DFT results

With r²SCAN+rVV10, we obtain for zinc-blende-type AlN alloyed with Sc at a cation fraction of 37.5% (stress-free, one quasi-random Al30Sc18N48 cell) (remark: not checked against measurements) an energy relative to the wurtzite phase of 108.0 meV per formula unit.

Calculations on zinc-blende-type AlN alloyed with Y at a cation fraction of 25% (stress-free, one quasi-random Al36Y12N48 cell) with DFT-LDA (remark: not checked against measurements) yield an energy relative to the wurtzite phase of 144.2 meV per formula unit.

With DFT-LDA, we obtain for Ga-doped rocksalt AlN with 16.7% of the cation sites substituted (stress-free, one quasi-random Al40Ga8N48 cell) (remark: the same calculation in r2SCAN+rVV10 missed its lab check) an energy relative to the wurtzite phase of 333.9 meV per formula unit.

Calculations on cubic rocksalt (B1) ZnO with lithium and indium substituting 4.17% and 4.17% of the cations, respectively (stress-free, one quasi-random Zn44Li2In2O48 cell) with DFT (PBEsol) (remark: the same calculation in r2SCAN+rVV10 missed its lab check) yield an energy relative to the wurtzite phase of 187.5 meV per formula unit.

With r²SCAN+rVV10, we obtain for Y-doped rocksalt Al0.67Sc0.33N with 4.17% of the cation sites substituted (stress-free, one quasi-random Al30Sc16Y2N48 cell) (remark: this method missed its lab check) an energy relative to the wurtzite phase of 132.2 meV per formula unit.

With DFT (PBEsol), we obtain for Lu-doped layered hexagonal GaN (16.7% of cation sites, layers held flat) (stress-free, one quasi-random Ga40Lu8N48 cell) (remark: not checked against measurements) an energy relative to the wurtzite phase of 329.8 meV per formula unit.

Calculations on zinc blende Ga0.75Sc0.25N with Gd on 16.7% of the cation sites (stress-free, one quasi-random Ga28Sc12Gd8N48 cell) with HSE06 on r²SCAN+rVV10 geometries (remark: not checked against measurements) yield an energy relative to the wurtzite phase of 77.5 meV per formula unit.

With DFT (r2SCAN), we obtain for Al0.67Sc0.33N in the sodium chloride structure with Ti occupying 2.08% of the cation positions and C occupying 2.08% of the anion positions (stress-free, one quasi-random Al31Sc16TiCN47 cell) (remark: the same calculation in r2SCAN+rVV10 missed its lab check) an energy relative to the wurtzite phase of 138.8 meV per formula unit.